DFT results

We ran r2SCAN with a full core hole on an O atom (neighbours Ga at 2.02 Å (which has 5 O), In at 2.09 Å (5 O), In at 2.12 Å (4 O), In at 2.35 Å (6 O)) in amorphous multicomponent oxide with In, Ga and Zn cations in a mole ratio of 3:2:1 (pristine, quenched model 5, 1 eV broadening, energies calibrated against the measured ZnO peak) (remark: not checked against measurements; a learned potential made the glass) and found that its peak cross-section of the O K-edge absorption (1st of 4 peaks) is 0.79 Mb, its peak cross-section of the O K-edge absorption (2nd of 4 peaks) is 1.02 Mb, its peak cross-section of the O K-edge absorption (3rd of 4 peaks) is 0.81 Mb and its peak cross-section of the O K-edge absorption (4th of 4 peaks) is 0.74 Mb.
When an O atom (neighbours Ga at 1.95 Å (which has 5 O), In at 2.13 Å (6 O), In at 2.16 Å (6 O), In at 2.22 Å (6 O)) in amorphous In-Ga oxide (In:Ga = 2:1) (defect-free, quenched sample 7, 1 eV broadening, energy scale calibrated to ZnO's measured peak) is calculated with r2SCAN with a full core hole (remark: not checked against measurements; a learned potential made the glass), the peak cross-section of the O K-edge absorption (1st of 3 peaks) is 0.95 Mb, the peak cross-section of the O K-edge absorption (2nd of 3 peaks) is 0.75 Mb and the peak cross-section of the O K-edge absorption (3rd of 3 peaks) is 0.84 Mb.
We ran LAK with a full core hole on r2SCAN geometries on an O atom (neighbours Ga at 1.88 Å (which has 4 O), Ga at 1.91 Å (4 O), In at 2.29 Å (5 O); 2.28 Å from the defect) at an O vacancy (charge +2; the missing O was bonded to 2 In and 1 Ga; nearest metals In at 1.9 Å, In at 2.5 Å, Ga at 2.7 Å, Ga at 3.4 Å and In at 3.8 Å) in InGaZnO4 in a low-density amorphous state at 4.75 g/cm³ (1 eV broadening, energies calibrated against the measured ZnO peak) (remark: not checked against measurements; a learned potential made the glass) and found that its peak cross-section of the O K-edge absorption (1st of 3 peaks) is 0.93 Mb, its peak cross-section of the O K-edge absorption (2nd of 3 peaks) is 0.99 Mb and its peak cross-section of the O K-edge absorption (3rd of 3 peaks) is 0.71 Mb.
We ran r2SCAN with half a core hole on an O atom (neighbours Ga at 1.91 Å (which has 5 O), Zn at 1.92 Å (4 O), In at 2.44 Å (6 O)) in amorphous In-Ga-Zn oxide (In:Ga:Zn = 1:4:1) (defect-free, quenched sample 3, 1 eV broadening, energy scale calibrated to ZnO's measured peak) (remark: not checked against measurements; a learned potential made the glass) and found that its peak cross-section of the O K-edge absorption (1st of 4 peaks) is 1.33 Mb, its peak cross-section of the O K-edge absorption (2nd of 4 peaks) is 0.82 Mb, its peak cross-section of the O K-edge absorption (3rd of 4 peaks) is 0.72 Mb and its peak cross-section of the O K-edge absorption (4th of 4 peaks) is 0.56 Mb.
When an O atom (neighbours In at 2.14 Å (which has 5 O), In at 2.19 Å (5 O), In at 2.24 Å (6 O), In at 2.28 Å (6 O)) in amorphous ternary oxide containing indium and zinc in a mole ratio of 2 to 1 (pristine, quenched model 1, 1 eV broadening, energies calibrated against the measured ZnO peak) is calculated with LAK with a full core hole on r2SCAN geometries (remark: not checked against measurements; a learned potential made the glass), the peak cross-section of the O K-edge absorption (1st of 4 peaks) is 1.17 Mb, the peak cross-section of the O K-edge absorption (2nd of 4 peaks) is 0.81 Mb, the peak cross-section of the O K-edge absorption (3rd of 4 peaks) is 0.39 Mb and the peak cross-section of the O K-edge absorption (4th of 4 peaks) is 0.40 Mb.
When an O atom (neighbours Ga at 1.83 Å (which has 4 O), Ga at 1.83 Å (4 O), Zn at 2.00 Å (5 O)) in amorphous Ga-Zn oxide (Ga:Zn = 1:2) (defect-free, quenched sample 4, 1 eV broadening, energy scale calibrated to ZnO's measured peak) is calculated with r2SCAN with half a core hole (remark: not checked against measurements; a learned potential made the glass), the peak cross-section of the O K-edge absorption (1st of 3 peaks) is 1.52 Mb, the peak cross-section of the O K-edge absorption (2nd of 3 peaks) is 0.85 Mb and the peak cross-section of the O K-edge absorption (3rd of 3 peaks) is 0.66 Mb.
When an O atom (neighbours Ga at 1.81 Å (which has 4 O), Zn at 1.90 Å (4 O), Zn at 2.00 Å (3 O); 3.02 Å from the defect) at an O vacancy (charge 0; the missing O was bonded to 2 In, 1 Ga and 1 Zn; nearest metals Zn at 1.4 Å, In at 1.8 Å, In at 2.3 Å, Ga at 2.7 Å and Ga at 3.8 Å) in amorphous multicomponent oxide with In, Ga and Zn cations in a mole ratio of 2:3:1 (1 eV broadening, energies calibrated against the measured ZnO peak) is calculated with LAK with a full core hole on r2SCAN geometries (remark: not checked against measurements; a learned potential made the glass), the peak cross-section of the O K-edge absorption (1st of 3 peaks) is 1.23 Mb, the peak cross-section of the O K-edge absorption (2nd of 3 peaks) is 0.43 Mb and the peak cross-section of the O K-edge absorption (3rd of 3 peaks) is 0.45 Mb.
When an O atom (of a hydroxyl; neighbours Zn at 1.96 Å (which has 4 O), Zn at 2.00 Å (4 O), Zn at 2.21 Å (4 O); H at 0.979 Å; 0.98 Å from the defect) at interstitial H (charge +1; as a hydroxyl; nearest metals Zn at 2.4 Å, Zn at 2.4 Å, Zn at 2.6 Å, Ga at 2.8 Å and Zn at 2.8 Å) in amorphous multicomponent oxide with In, Ga and Zn cations in a mole ratio of 1:3:6 (1 eV broadening, energies calibrated against the measured ZnO peak) is calculated with r2SCAN with half a core hole (remark: not checked against measurements; a learned potential made the glass; includes a lasting rearrangement of the glass), the peak cross-section of the O K-edge absorption (1st of 2 peaks) is 1.36 Mb and the peak cross-section of the O K-edge absorption (2nd of 2 peaks) is 1.27 Mb.
When an O atom (of a hydroxyl; neighbours Ga at 1.89 Å (which has 4 O), Ga at 1.92 Å (4 O); H at 0.972 Å; 0.97 Å from the defect) at interstitial H (charge +1; as a hydroxyl; nearest metals Ga at 2.4 Å, Ga at 2.5 Å, Ga at 2.9 Å, Ga at 3.1 Å and Zn at 3.3 Å) in amorphous Ga-Zn oxide (Ga:Zn = 5:1) (1 eV broadening, energy scale calibrated to ZnO's measured peak) is calculated with r2SCAN with a full core hole (remark: not checked against measurements; a learned potential made the glass), the peak cross-section of the O K-edge absorption (1st of 3 peaks) is 1.32 Mb, the peak cross-section of the O K-edge absorption (2nd of 3 peaks) is 1.75 Mb and the peak cross-section of the O K-edge absorption (3rd of 3 peaks) is 0.53 Mb.
When an O atom (neighbours In at 2.11 Å (which has 5 O), In at 2.18 Å (5 O), In at 2.19 Å (5 O), In at 2.25 Å (6 O)) in amorphous multicomponent oxide with In, Ga and Zn cations in a mole ratio of 10:1:1 (pristine, quenched model 7, 1 eV broadening, energies calibrated against the measured ZnO peak) is calculated with r2SCAN with a full core hole (remark: not checked against measurements; a learned potential made the glass), the peak cross-section of the O K-edge absorption (1st of 3 peaks) is 0.89 Mb, the peak cross-section of the O K-edge absorption (2nd of 3 peaks) is 0.79 Mb and the peak cross-section of the O K-edge absorption (3rd of 3 peaks) is 0.83 Mb.
When an O atom (neighbours Zn at 1.87 Å (which has 4 O), Ga at 1.95 Å (5 O), Zn at 2.07 Å (4 O), In at 2.28 Å (5 O); 2.17 Å from the defect) at an O vacancy (charge +2; the missing O was bonded to 1 In, 1 Ga and 2 Zn; nearest metals Zn at 1.9 Å, Ga at 2.0 Å, In at 2.0 Å, Zn at 2.7 Å and Zn at 3.7 Å) in amorphous In-Ga-Zn oxide (In:Ga:Zn = 2:1:1) (1 eV broadening, energy scale calibrated to ZnO's measured peak) is calculated with r2SCAN with half a core hole (remark: not checked against measurements; a learned potential made the glass; includes a lasting rearrangement of the glass), the peak cross-section of the O K-edge absorption (1st of 3 peaks) is 1.19 Mb, the peak cross-section of the O K-edge absorption (2nd of 3 peaks) is 0.61 Mb and the peak cross-section of the O K-edge absorption (3rd of 3 peaks) is 0.52 Mb.
When an O atom (of a hydroxyl; neighbours Zn at 2.03 Å (which has 4 O), In at 2.16 Å (5 O), In at 2.41 Å (6 O); H at 1.019 Å; 1.02 Å from the defect) at interstitial H (charge +1; as a hydroxyl; nearest metals Zn at 2.4 Å, Zn at 2.4 Å, In at 2.7 Å, In at 2.8 Å and In at 2.8 Å) in amorphous multicomponent oxide with In, Ga and Zn cations in a mole ratio of 2:1:3 (1 eV broadening, energies calibrated against the measured ZnO peak) is calculated with r2SCAN with a full core hole (remark: not checked against measurements; a learned potential made the glass), the peak cross-section of the O K-edge absorption (1st of 2 peaks) is 0.83 Mb and the peak cross-section of the O K-edge absorption (2nd of 2 peaks) is 1.54 Mb.
When an O atom (neighbours Ga at 1.90 Å (which has 4 O), Ga at 1.90 Å (4 O), Ga at 2.01 Å (5 O), Zn at 2.22 Å (5 O); 2.72 Å from the defect) at an O vacancy (charge +2; the missing O was bonded to 2 Ga and 1 Zn; nearest metals Zn at 2.4 Å, Ga at 2.5 Å, Ga at 2.8 Å, Ga at 2.9 Å and Zn at 3.3 Å) in amorphous ternary oxide containing gallium and zinc in a mole ratio of 2 to 1 (1 eV broadening, energies calibrated against the measured ZnO peak) is calculated with r2SCAN with a full core hole (remark: not checked against measurements; a learned potential made the glass), the peak cross-section of the O K-edge absorption (1st of 4 peaks) is 1.20 Mb, the peak cross-section of the O K-edge absorption (2nd of 4 peaks) is 0.93 Mb, the peak cross-section of the O K-edge absorption (3rd of 4 peaks) is 0.90 Mb and the peak cross-section of the O K-edge absorption (4th of 4 peaks) is 0.54 Mb.
When an O atom (neighbours Ga at 1.80 Å (which has 4 O), Ga at 1.91 Å (6 O), Ga at 1.94 Å (6 O)) in amorphous In-Ga oxide (In:Ga = 1:5) (defect-free, quenched sample 2, 1 eV broadening, energy scale calibrated to ZnO's measured peak) is calculated with LAK with a full core hole on r2SCAN geometries (remark: not checked against measurements; a learned potential made the glass), the peak cross-section of the O K-edge absorption (1st of 2 peaks) is 1.02 Mb and the peak cross-section of the O K-edge absorption (2nd of 2 peaks) is 1.10 Mb.
We ran LAK with a full core hole on r2SCAN geometries on an O atom (neighbours Ga at 1.76 Å (which has 4 O), Ga at 1.78 Å (4 O)) in non-crystalline Ga2O3 (pristine, quenched model 5, 1 eV broadening, energies calibrated against the measured ZnO peak) (remark: not checked against measurements; a learned potential made the glass) and found that its peak cross-section of the O K-edge absorption (1st of 2 peaks) is 0.97 Mb and its peak cross-section of the O K-edge absorption (2nd of 2 peaks) is 0.48 Mb.
When an O atom (neighbours Zn at 1.91 Å (which has 3 O), Zn at 1.98 Å (4 O), Zn at 2.10 Å (4 O), In at 2.36 Å (5 O); 2.61 Å from the defect) at an O vacancy (charge 0; the missing O was bonded to 2 In and 2 Zn; nearest metals Zn at 1.8 Å, In at 2.2 Å, In at 2.2 Å, Zn at 2.4 Å and Zn at 3.1 Å) in amorphous ternary oxide containing indium and zinc in a mole ratio of 1 to 3 (1 eV broadening, energies calibrated against the measured ZnO peak) is calculated with r2SCAN with half a core hole (remark: not checked against measurements; a learned potential made the glass; it may ionize in a larger cell), the peak cross-section of the O K-edge absorption (1st of 2 peaks) is 1.08 Mb and the peak cross-section of the O K-edge absorption (2nd of 2 peaks) is 0.63 Mb.